Calculations on the surface dissociation step AlClF₂* + * → AlF₂* + Cl* on Al/Ni-terminated NiAl(110) with harmonic transition-state theory on r²SCAN+rVV10//rev-vdW-DF2 (remark: the same calculation in rev-vdW-DF2 missed its lab check on barriers; the saddle has no imaginary mode on a rigid slab) yield a log10 k_f(200 °C) in s⁻¹ of 7.2, a log10 k_f(300 °C) in s⁻¹ of 8.2, a log10 k_f(400 °C) in s⁻¹ of 8.9, a common logarithm of the rate constant of the back reaction in s⁻¹ per site, at 300 °C and unit coverages of 11.1 and a log10 of the fraction of gas-phase collisions with the surface that lead to reaction at 300 °C of 0.0.
Calculations on a defect pair of F on the O site and a vacancy on the In sublattice in bixbyite indium(III) oxide (space group Ia-3, no. 206) (charge -2, on the In site with 6 O at 2.18 Å, atom: F with 3 In at 2.15 to 2.35 Å and 2 O at 2.71 Å, part of the defect) with HSE06 ΔSCF on r²SCAN geometries (remark: such values missed their lab check, which had only other elements) yield a F 1s core-level shift with respect to F_O in the +1 charge state of -1.56 eV.
Calculations on interstitial N in α-quartz SiO2 (space group P3221) (net spin 0 μB at charge -1 and 1 μB at charge -2, in a metastable form at charge -1) with DD-r²SCAN (remark: a lower electronic state was found; one charge is never the lowest (negative U); such values missed their lab check) yield a vertical absorption energy for exciting an electron from the defect at charge -2 to the conduction band of 5.94 eV and a vertical emission energy for radiative capture of a hole by the defect in charge state -2 of 4.64 eV.
With r2SCAN meta-GGA, we obtain for layered hexagonal (held flat) ZnO with uncompensated vacancies on 6.25% of the O sites (fully relaxed Zn₄₈O₄₅ supercell) (remark: not checked against measurements) an a-axis lattice parameter of 3.375 Å and a cell parameter c of 4.509 Å.
Calculations on Nb_Ti at the 180° domain wall parallel to (100) in the tetragonal phase of PbTiO₃ (pseudomorphic to SrTiO₃, q = +1, defect coordinates (0.5, 0.5, 0.5) referred to the non-polar parent structure, defect coverage of one per 65 Å² of wall, planar wall displacement) with HSE06 on r²SCAN+rVV10 geometries (remark: not checked against measurements; uncorrected for its images' field, which can attract the wall; may not be converged with the cell's length) yield a domain-wall step barrier through the defect, easier direction of 0.404 eV, an E_b (wall step through the defect, harder direction) of 0.405 eV, an overall migration barrier of the domain wall past the defect in the easier direction of 0.435 eV and a highest overall energy barrier for domain-wall motion past the defect in the harder direction of 0.436 eV.
With a mean-field microkinetic model on optB88-vdW//rev-vdW-DF2 (worse than guessing on published processes), we obtain for Ni(CH₂CHCH₂)₂/SiH₄ thermal ALD of NiSi₂ (Ni(CH₂CHCH₂)₂ dosed first) on Si-terminated NiSi₂(111) (doses: 10 Pa for 2 s then 100 Pa for 10 s, with 5 s purges) (remark: this model missed its lab check; growth from the precursor alone may be false; the model has no sink for the precursor's carbon, so any that stays limits growth; saturation is unsure, as dense layers rebuild the surface; unlimited, CVD-like growth from an endless supply of gas, off the film's composition, with solid C favoured) a net growth per cycle (GPC) of Ni at 400 °C of 420 atoms/nm² and a net growth per cycle (GPC) of Si at 400 °C of 8.4 atoms/nm².
With r²SCAN+rVV10, we obtain for adsorbed OH on the clean p(2×2)-reconstructed Si₀.₅Ge₀.₅(100) surface with buckled dimers (associative (non-dissociative) adsorption at 0.82 nm⁻²) (remark: one random arrangement of the alloy) a total Bader charge summed over the adsorbate atoms, net of nuclear charge of -0.84 e, a ΔE_vac on adsorption of -0.09 eV and an absolute Hirshfeld spin moment of the adsorbate of 0.00 μB.
Calculations on anatase TiO2 with 1 Ca for Ti and 1 O vacancy in 16 formula units (lowest arrangement found, stress-free, space group Pm, the ideal anatase cell's axes a ≤ b) with PBEsol on r²SCAN+rVV10 geometries (remark: this method missed its lab check; functionals give different space groups) yield an electronic contribution to the permittivity along a of 6.14, a bb component of the electronic dielectric tensor of 6.38 and an optical-frequency dielectric constant for E ∥ c of 5.86.
With a mean-field microkinetic model on RPBE//rev-vdW-DF2 (worse than guessing on published processes), we obtain for thermal ALD of Mo3Si on Si-terminated Mo3Si(110) from Mo((CH3)3CN)2(N(CH3)2)2, then Si2H6 (doses: 10 Pa for 2 s then 100 Pa for 10 s, with 5 s purges) (remark: this model missed its lab check; growth from the precursor alone may be false; the model has no sink for the precursor's carbon, so any that stays limits growth; saturation is unsure, as dense layers rebuild the surface; no growth of Mo3Si; that may be false, as this functional puts deposition too far uphill) a net growth per cycle (GPC) of Mo at 400 °C of 0.00 atoms/nm² and a net growth per cycle (GPC) of Si at 400 °C of 0.00 atoms/nm².
With PBEsol on rescaled r²SCAN geometries, we obtain for a freestanding 0.73-nm-thick (111)-oriented thin film of molybdenum (Mo) (space group Im-3m, no. 229) (8 atomic layers thick, top surface covered by an ordered chlorine overlayer at 5.8 atoms nm⁻²) a Fermi-level DOS normalized per conductor atom of 0.853 states/(eV atom).
Calculations on the reaction C2H5O* + H2O → EtOH + OH* at a full inhibitor layer of ethanol (bound by EtOH + OH* → C2H5O* + H2O; 4.1 per nm²) on amorphous TiO2 with 4.1 OH per nm² (1.46 nm² cell) with ωB97M-V//r²SCAN+rVV10 (remark: r2SCAN+rVV10 missed its lab check on layers' densities and losses; one patch of a glass that a learned potential made) yield an activation barrier relative to the adsorbed state of 0.88 eV, a transition-state level, with the zero of energy at the separated reactants of 0.05 eV, an E(adsorbed products) − E(separated reactants) of -0.41 eV, a ΔE, separated reactants → separated products of 0.36 eV and a ΔE_des (gaseous product) of 0.77 eV.
With ωB97M-V//ωB97X-D3(BJ), we obtain for the gas-phase dissociative ionization e⁻ + HfCpMe2 → HfMe2⁺ + Cp + 2 e⁻ (remark: not checked against measurements) a thermochemical onset at 0 K of 10.88 eV.
Calculations on an interstitial N atom in alpha-germanium monotelluride (space group R3m, no. 160) with r²SCAN+rVV10 with HSE06 band edges (remark: a charge may not be stable; a lower state may be missing; spin-orbit coupling matters here, and is left out; this method missed its lab check) yield a (−/3−) charge transition level above the VBM of 0.47 eV and a (−/3−) charge transition level below the CBM of 0.25 eV.
With r²SCAN+rVV10, we obtain for InMe3 adsorbed on GaN(0001), with OH on three in four of the top Ga atoms and H2O on the rest (associative (non-dissociative) adsorption at 0.95 nm⁻²) (remark: the slab has an unscreened polarization field; the surface is metastable, as it has a lower form; a bond of the surface opens) an E_def,surf of 0.16 eV, an adsorbate preparation energy of 0.14 eV, an interaction energy of the deformed adsorbate and surface of -1.25 eV and a ΔE_c,nl on adsorption (nonlocal dispersion term) of -0.37 eV.
With r2SCAN meta-GGA, we obtain for an O atom (neighbours Zn at 1.91 Å (which has 3 O), Zn at 1.93 Å (4 O), Zn at 2.00 Å (4 O), Zn at 2.01 Å (3 O); 3.84 Å from the defect) at an O vacancy holding one H (charge 0; as H on metal; the missing O was bonded to 1 Ga and 3 Zn; nearest metals Zn at 1.8 Å, Ga at 1.9 Å, Zn at 2.2 Å, Zn at 2.7 Å and Zn at 3.5 Å) in a-InGaZnO (In:Ga:Zn = 1:3:6) (remark: not checked against measurements; a learned potential made the glass; it may ionize in a larger cell; this form is never the stable one in HSE06) a contact hyperfine parameter for O-17 of -94.0 MHz, a smallest-magnitude principal component of the oxygen-17 hyperfine interaction of -81.0 MHz, a ¹⁷O hyperfine tensor eigenvalue of second-largest magnitude of -82.0 MHz and an oxygen-17 principal hyperfine parameter A of largest magnitude of -119 MHz.
Calculations on the etch step (*Si)2(*SiCl)Si• + CH2F2(g) → (*Si)2(*SiCl)SiF + CH2F(g) (the dangling bond taking F from CH2F2) on Si(100)-(2×1), with one Cl on each dimer atom (1.18 nm² cell) with HSE06-D3(BJ)//r²SCAN+rVV10 with a CCSD(T) cluster correction (remark: not checked against measurements) yield a binding energy of the reactant to the surface (negative if bound) of -0.17 eV, an E(separated products) − E(separated reactants) of -0.54 eV, a reaction energy from separated reactants to adsorbed products of -0.66 eV and an E_des of the gaseous product of 0.12 eV.